Calculated properties

r²SCAN+rVV10//rev-vdW-DF2 predicts that OBO* on Mo(110) (remark: the same calculation in rev-vdW-DF2 missed its lab check) has a ΔE_form with H₂O, BH₃ and H₂ gases as the energy reference of -3.95 eV. rev-vdW-DF2 predicts that Sc(cyclo[CCHCHCHCH])CpCl adsorbed on Al/Sc-terminated Al3Sc(111) (remark: this method missed its lab check) has a ΔE_form (ref. Sc(s), CH₄(g), HCl(g), H₂(g)) of 5.77 eV.